| Crystal | Symmetry | System | Theory | Remark | Result |
|---|---|---|---|---|---|
| Mo(HN(CH3)2)(N(CH3)2)N adsorbed on Mo/N-terminated β-Mo2N(001) | - | - | r²SCAN+rVV10//rev-vdW-DF2 | the same calculation in rev-vdW-DF2 missed its lab check | formation energy relative to Mo(s), CH4(g), NH3(g) and H2(g) 2.16 eV |
| bare Mo(110) vs. β-Si3N4(0001) (6.0 nm⁻² OH, 6.0 nm⁻² NH) | - | initial uptake of MoCl5 after the inhibitor 3-hexyne (100 Pa; a full layer wherever it stays), precursor at 10 Pa | transition-state theory on optB88-vdW//r²SCAN+rVV10 (no better than guessing on published processes) | r2SCAN+rVV10 missed its lab check on sticking probabilities; first steps on ideal surfaces, not a film's selectivity; the limits are for a further step that takes 1 s or no time; the slab has a lower form; this approach missed its lab check on selectivity; uptake on Mo(110) is rough; uptake on hydroxylated Si3N4 may be too high | lower limit of log10 of the uptake rate on Mo(110) over that on hydroxylated Si3N4 at 250 °C -0.8; lower limit of log10 of the uptake rate on Mo(110) over that on hydroxylated Si3N4 at 400 °C -0.4; lower limit of log10 of the uptake rate on Mo(110) over that on hydroxylated Si3N4 at 550 °C -2.8; upper limit of lg of the ratio of uptake rates, Mo(110) over hydroxylated Si3N4, at 250 °C 3.4; upper limit of lg of the ratio of uptake rates, Mo(110) over hydroxylated Si3N4, at 400 °C 4.2; upper limit of lg of the ratio of uptake rates, Mo(110) over hydroxylated Si3N4, at 550 °C 3.8 |
| TiSi2 (titanium disilicide) | Fddd, #70 | random vacancies on the Si sublattice, 2.9 per 100 lattice sites, or 4% of the Si sites | r²SCAN on PBEsol geometries | - | electronic density of states at the Fermi energy, N(EF) 0.41 states/(eV atom) |
| chlorinated rutile TiO2(110), with 2.6 terminal Cl and 2.6 bridging Cl per nm² | - | surface Ti atom (bonded to 4 O and 2 Cl; 2.6 Å below the surface's top heavy atom) | r²SCAN ΔSCF on r²SCAN+rVV10 geometries | its lab check passed, but had no case like this; the substrate's Ti line converged slowly; less sure for a transition metal in a compound | Ti 2p3/2 initial-state shift vs. the substrate line -0.18 eV |
| free pair of neutral arsenic and xenon atoms | - | lowest electronic state found, positive if the Xe end is positive | scalar-relativistic r²SCAN | - | dipole moment at a separation of 3.5 Å 0.39 D; dipole moment at a separation of 3.75 Å 0.22 D |
| bond scission of adsorbed SiCl4 that gives SiCl3* and Cl* on rhodium (111) | - | - | optB88-vdW//rev-vdW-DF2 | not checked against measurements | surface reaction energy ΔE, each adsorbate in its own cell -1.68 eV |
| electron-induced dipolar dissociation of gaseous SbHF into F⁻ and SbH⁺ | - | - | CCSD(T)//ωB97X-D3(BJ) | not checked against measurements | thermochemical threshold Eth(0 K) 9.47 eV |
| intermediate in the aqueous oxidation of the Si-H bond of Si(OH)2F-H by HO2⁻ | - | 3 further explicit waters, etchant at 1 mol/L, multistep oxidation; at this point: adduct | B3LYP-D4/C-PCM | - | interatomic distance r(Si-H) for the bond to the departing group 1.491 Å |
| amorphous Si40C44H60 (SiC:H, [H] = 42 at.%) | - | reaction Si-H + H2 → Si-H + H2 of one molecule with one Si-H bond, at one 1.5 Å bond picked as typical, with the attacked Si bonded to 1 H and 3 C, and the leaving H to 1 Si, with the molecule beside it, before it reacts | r²SCAN+rVV10 | the glass is a bond-switching model | Bader charge on the attacked Si atom 2.65 e; atoms-in-molecules (AIM) net charge of the leaving hydrogen -0.67 e; net Bader charge on the reacting molecule's attacking H -0.04 e; Bader effective charge of the H atom that undergoes transfer 0.01 e |
| bare TiN(100) surface | - | recoil ejection of N from the surface, kick along the outward normal to the N atom, which has 5 N-Ti bonds to the surface and is outermost, 0.71 nm² cell at 0 K | r²SCAN molecular dynamics | not checked against measurements; from the kinematics of one elastic head-on hit from behind, so not a sputtering threshold | kinematic minimum of the He ion energy for producing the threshold recoil 13.6 eV; kinematic minimum of the Ne ion energy for producing the threshold recoil 9.70 eV; kinematic minimum of the Ar ion energy for producing the threshold recoil 12.2 eV; kinematic minimum of the Kr ion energy for producing the threshold recoil 19.1 eV; kinematic minimum of the Xe ion energy for producing the threshold recoil 26.9 eV; electron beam energy at the knock-on threshold 56.8 keV |
| gaseous Ni(EtCp)H | - | name: (ethylcyclopentadienyl)hydridonickel | binary-encounter-Bethe (BEB) theory on Hartree-Fock orbitals with an ωB97M-V threshold | not checked against measurements; its ionization threshold is unsure; Hartree-Fock's electronic state may differ from DFT's | electron-impact TICS at 70 eV 18.3 Å²; electron-impact TICS at 100 eV 18.0 Å²; electron-impact TICS at 200 eV 14.8 Å²; electron-impact TICS at 500 eV 9.00 Å²; electron-impact TICS at 1000 eV 5.57 Å² |
| hexafluoroacetylacetone (enol) adsorbed on bare NiAl(110) | - | coverage 1.08 per nm², intact | vdW-DF2 | - | shortest O(adsorbate)-Al(surface) bond length 1.86 Å |
| anatase-phase TiO2 in which silicon replaces 2 of the titanium atoms in 8 formula units | - | one quasi-random cell, stress-free | GGA-PBEsol | the same calculation in r2SCAN+rVV10 missed its lab check; these methods wrongly put other TiO2 phases below rutile | relative energy (rutile = 0) -37.4 meV per formula unit |
| the aqueous oxidation of the Si-As bond of SiH2(OH)-AsH2 (a cluster model of arsenic-doped silicon) by H2O2 | - | 3 further explicit waters, etchant at 1 mol/L, multistep oxidation | r²SCAN-D4/SMD//B3LYP-D4 | this method missed its lab check; the change with temperature is unreliable | log₁₀(k_TST/s⁻¹) per bond (80 °C, [etchant] = 1 M) 3.0 |
| formation of Al(N(CH3)2)* and CH3* from Al(N(CH3)2)(CH3)* on the Al3Ta(110) surface terminated by aluminum | - | - | harmonic transition-state theory on rev-vdW-DF2 | this method missed its lab check on barriers | log10(kf/s⁻¹) at 200 °C 1.0; log10(kf/s⁻¹) at 300 °C 3.0; log10(kf/s⁻¹) at 400 °C 4.3; log₁₀(k_−1/s⁻¹), reverse step, per site with θ = 1 for each reacting adsorbate, T = 300 °C 10.2 |
| an extra Ru atom in organosilicate glass (SiCOH) with one methyl group to each Si | - | charge +1, Fermi level at mid-gap, mean over cells' lowest sites | r²SCAN+rVV10 on r²SCAN geometries | not checked against measurements; the glass is a bond-switching model | heat of solution relative to bulk Ru 5.02 eV; solution energy relative to a free Ru atom -1.65 eV |
| amorphous Ga2O3 | - | Ga atom (neighbours O at 1.82, 1.92, 1.94 and 1.95 Å; H at 1.77 Å; nearest metal Ga at 3.10 Å; 1.77 Å from the defect) at interstitial H (charge 0; as H on metal; nearest metals Ga at 1.8 Å, Ga at 2.3 Å, Ga at 2.7 Å, Ga at 3.0 Å and Ga at 3.0 Å) | HSE06 on r²SCAN geometries | a learned potential made the glass; this method's Ga and In couplings were 30 to 70% too small in two measured radicals; the isotropic part lacks core polarization; this form is never the stable one in HSE06 | isotropic average Tr(A)/3 of the ⁶⁹Ga hyperfine tensor -106 MHz; principal value of A(⁶⁹Ga) with the smallest magnitude -78.0 MHz; principal ⁶⁹Ga hyperfine coupling constant of intermediate magnitude -119 MHz; principal ⁶⁹Ga hyperfine coupling constant of largest magnitude -122 MHz |
| free-standing (111) slab of polar orthorhombic (Pca21) ZrO2 with 5 cation layers | - | polar axis c, with 2 × (F⁻ added on the positive face and O replaced by F on the negative face) per 46 Å² cell | r²SCAN+rVV10 | not checked against measurements | cation layer 1 effective coordination number (layers numbered from the +P face) 6.0; cation layer 2 effective coordination number (layers numbered from the +P face) 6.7; cation layer 3 effective coordination number (layers numbered from the +P face) 6.8; cation layer 4 effective coordination number (layers numbered from the +P face) 6.7; cation layer 5 effective coordination number (layers numbered from the +P face) 6.0 |
| amorphous In-Zn oxide (In:Zn = 1:3) | - | H atom (neighbours Zn at 1.70 Å (which has 3 O), In at 2.03 Å (5 O); nearest O at 2.49 and 2.59 Å; H at 1.84 Å) at an O vacancy holding two H (charge +1; as two H on metals; the missing O was bonded to 2 In and 2 Zn; nearest metals Zn at 1.8 Å, Zn at 2.4 Å, In at 2.5 Å, In at 2.6 Å and Zn at 2.7 Å) | LAK on r²SCAN geometries | a learned potential made the glass; the structure isn't a minimum in HSE06; this form is never the stable one in HSE06 | Fermi contact term of the ¹H hyperfine interaction 503 MHz; smallest-magnitude principal value of the ¹H hyperfine tensor 499 MHz; ¹H hyperfine interaction along the principal axis of second-strongest coupling 503 MHz; ¹H hyperfine coupling tensor principal component (largest in magnitude) 506 MHz |
| pre-reaction complex of the gas-phase oxidative addition RhCl(CO)2 + SiH2Cl2 → RhH(SiHCl2)Cl(CO)2 | - | singlet | PW6B95-D3(BJ)//ωB97X-D3(BJ) | not checked against measurements | enthalpy relative to the separated reactants at 298 K -73.3 kJ/mol |
| IrO2 (iridium(IV) oxide) | P42/mnm, #136 | Ru_O, rich limits set by the pure elements or spontaneous vacancies, ignoring other compounds | r2SCAN meta-GGA | not checked against measurements | heat of solution of bulk ruthenium at the Ir-rich limit 5.07 eV; heat of solution of bulk ruthenium at the O-rich limit 6.49 eV |
| amorphous SiO2 with 4.1 OH per nm² | - | C atom (in C8H20HfO4; bonded to 3 H and C; C-C 1.51 Å) of reacted Hf(OEt)4 (split into C6H15HfO3 (on O) and C2H5O (on Si)), coverage 0.34 per nm² | r²SCAN on r²SCAN+rVV10 geometries | one small patch, and a learned potential made the glass; the surface is metastable, as it has a lower form; other products may be lower | ground-state partial charge on C from Bader analysis -0.04 e; net Bader charge of the core-ionized carbon atom, core-hole charge included -1.11 e; core-hole-induced increase in the adsorbate's Bader electron count (overestimates CT) 0.08 |
| gas-phase dissociative electron attachment e⁻ + InMe2(Me-amd) → InMe(Me-amd)⁻ + CH3 | - | Me-amd: N,N'-dimethylacetamidinato | PBE0-D3(BJ)//ωB97X-D3(BJ) | not checked against measurements | thermochemical threshold Eth(0 K) 1.55 eV |
| low-density non-crystalline InGaZnO4 (mass density 5.24 g/cm³) | - | In atom (bonded to 6 O; to 5 O without the defect; 3.69 Å from the defect) at interstitial H (charge -1; as a hydroxyl; nearest metals Ga at 2.5 Å, In at 2.6 Å, In at 2.8 Å, In at 2.8 Å and In at 3.1 Å) | r2SCAN meta-GGA | such values missed their lab check, which had only other elements; a learned potential made the glass; metals trap two of the electrons, and in HSE06 such forms are almost never as stable as charge +1 | C_Q(¹¹⁵In) -198 MHz; quadrupole asymmetry parameter η 0.47 |
| chlorinated α-Al2O3(0001), with 5.1 terminal Cl and 5.1 bridging OH per nm² | - | etch step *AlCl + *OH + HCl(g) → *AlCl-Cl + H2O(g) (HCl turning OH into H2O), 1.37 nm² cell | HSE06-D3(BJ)//r²SCAN+rVV10 | not checked against measurements; includes a rearrangement after desorption; the product is barely a minimum | E_des of the gaseous product -0.21 eV |
| product complex of the gas-phase reaction Hf(CH3O)(MeCp)2(CH3) + C6H5OH → Hf(OC6H5)(MeCp)2(CH3) + CH3OH | - | singlet; second reactant: a molecular model of a phenolic hydroxyl; surface modeled: an oxidised carbon mask, or a resist | ωB97X-D3(BJ) | - | d(Hf–O) for the bond broken by the reaction 4.19 Å; Mayer bond order (MBO) of the Hf–O bond cleaved during the reaction 0.02; d(H–O) for the bond broken by the reaction 1.88 Å; Mayer bond order (MBO) of the H–O bond cleaved during the reaction 0.04; hafnium–oxygen distance for the bond that the reaction forms 2.03 Å; Hf-O Mayer bond order (bond formed by the reaction) 0.77 |
| gaseous IrH(chd) | - | name: (1,3-cyclohexadiene)hydridoiridium | binary-encounter-Bethe (BEB) theory on Hartree-Fock orbitals with an ωB97M-V threshold | not checked against measurements; Hartree-Fock's electronic state may differ from DFT's | Maxwellian-averaged ionization rate coefficient at an electron temperature of 2 eV 1e-15 m³/s; Maxwellian-averaged ionization rate coefficient at an electron temperature of 3 eV 6.3e-15 m³/s; Maxwellian-averaged ionization rate coefficient at an electron temperature of 5 eV 3.4e-14 m³/s; Maxwellian-averaged ionization rate coefficient at an electron temperature of 10 eV 1.6e-13 m³/s |
| aqueous [CeF(H2O)7]³⁺ | - | square antiprismatic, singlet | ωB97M-V/SMD//B3LYP-D4 with no outer waters | - | Wiberg index for the cerium–fluorine bond 1.11; Ce–Ow Wiberg bond index (min) 0.41; highest WBI among the Ce–H2O bonds 0.44 |
| slab model of the monoclinic HfO2 (101) surface (P21/c, free-standing, 8 cation layers) | - | with 2 H2O taken up on each face per 41 Å² cell | r²SCAN+rVV10 | this method missed its lab check | surface energy (mean of both faces, relative to the crystal and free H2O at 0 K) 0.47 J/m^2; adsorption energy per H2O relative to the bare film (negative if favorable) -2.104 eV |
| oxygen interstitial defect in amorphous In-Ga-Zn oxide of metal composition In:Ga:Zn = 2:1:2 | - | at a site where it rests at charge 0 as a peroxide ion, with O bonded to Zn at 1.94 Å, Zn at 1.95 Å, and O bonded to Ga at 1.90 Å, Zn at 2.10 Å | DD-PBE0 | a learned potential made the glass; not checked against measurements, and a related check on crystals missed; a single hole may be bound too weakly; one site in one model | acceptor level (0/-) below Ec 0.38 eV; double acceptor level (-/2-) below Ec 1.66 eV; acceptor level (0/-) above Ev 2.72 eV; double acceptor level (-/2-) above Ev 1.44 eV |
| 4H-SiC(0001):OH (1 OH per top Si) | - | band of the torsion of CH3 bonded to Si (2 modes per cell) at the reacting site after the step O-H* + SiMe3(NMe2) → O-SiMe3* + HNMe2, 1.0 nm² cell | GGA-PBEsol | not checked against measurements; an idealized termination; the product may have lower forms; less sure, as it couples to atoms that were held | IR band intensity per simulation cell (electric field along the surface normal) 0.2 km/mol |
| gaseous Al(O)H | - | name: hydridooxoaluminium | ωB97X-D3(BJ) | - | Al–O interatomic distance 1.592 Å; Al–H interatomic distance 1.563 Å; H–Al–O valence angle 180 deg |